r²SCAN run on PdY6Ge2 [No. 189] finished: maximum ρλ over the transport axes = 68.5 ×10⁻¹⁶ Ω m², spin polarisation of the current = 33 %
r²SCAN run on Ba2OF2 [Ibam] finished: effective hole mass along the crystallographic c axis = 2.9 m_e, a-axis hole effective mass = 13 m_e, mh* (∥ b) = 23 m_e
r²SCAN run on Sc3Y2S4 [No. 164] finished: formation energy from the elements = -1.92 eV atom⁻¹
r2SCAN+rVV10 run on BiIrBa2N [No. 123] finished: wavelength at the reflectance minimum = 520 nm, reflectivity at the dip wavelength = 33 %